First-principles data

formula & space group & functional & result \\
\hline
α-barium dichromate & - & r2SCAN shifted to the HSE06 gap & n(589 nm) at 37° from c 2.09; refractive index along the b axis at 589 nm 2.11; refractive index at 589 nm for light polarized at 40° to a 2.12 \\
Zn$_3$PAt$_3$ & Pm & r2SCAN shifted to the HSE06 gap+SOC & refractive index along the b axis at 589 nm 2.85; refractive index at 589 nm for light polarized at 36° to a 2.89; n(589 nm) at 36° from c 2.95 \\
Rb$_2$Cu$_2$CdCl$_6$ & C2/m & r2SCAN+rVV10 shifted to the HSE06 gap & n(589 nm) at 12° from c 1.82; refractive index along the b axis at 589 nm 1.87; refractive index at 589 nm for light polarized at 19° to a 1.89 \\
CaPbCdCl$_6$ & P$\bar{3}$1c & r2SCAN+rVV10 shifted to the HSE06 gap & refractive index perpendicular to the c axis at 589 nm 1.92; n$_c$(589 nm) 1.90 \\
Y$_2$AgF$_7$ & R$\bar{3}$m & r2SCAN shifted to the HSE06 gap & refractive index perpendicular to the c axis at 589 nm 1.54; n$_c$(589 nm) 1.56 \\
SmSnF$_7$ & P2$_1$/c & r2SCAN shifted to the HSE06 gap & n(589 nm) nearly ⊥ ab 1.46; refractive index along the b axis at 589 nm 1.46; refractive index at 589 nm for light polarized at 9° to a 1.47 \\
C$_8$H$_6$Br$_2$O$_4$ & P2$_1$/c & r2SCAN+rVV10 shifted to the HSE06 gap & refractive index at 589 nm for light polarized at 58° to a 1.91; n(589 nm) at 27° from c 2.17; refractive index along the b axis at 589 nm 2.32 \\
Rh(O$_2$)F$_4$ & P$\bar{1}$ & r2SCAN+rVV10 shifted to the HSE06 gap & n(589 nm) at 30° from c 0.84; refractive index at 589 nm for light polarized at 37° to a 1.57; n (λ = 589 nm, E at 32° to b) 1.79 \\
KNa$_2$YSi$_6$O$_{15}$ & Imma & r2SCAN shifted to the HSE06 gap & refractive index n$_a$ at 589 nm 1.56; refractive index along the b axis at 589 nm 1.55; n$_c$(589 nm) 1.56 \\
BaMn(CO$_3$)F$_2$ & P6$_3$/m & r2SCAN+U shifted to the HSE06 gap & refractive index perpendicular to the c axis at 589 nm 1.71; n$_c$(589 nm) 1.61 \\
SrCaHf2O6 & Imm2 & r2SCAN shifted to the HSE06 gap & refractive index n$_a$ at 589 nm 1.98; refractive index along the b axis at 589 nm 1.99; n$_c$(589 nm) 2.00 \\
Cs2PuO2Br4 & P21/c & r2SCAN+rVV10 shifted to the HSE06 gap & refractive index at 589 nm for light polarized at 12° to a 1.91; refractive index along the b axis at 589 nm 2.03; n(589 nm) at 26° from c 2.08 \\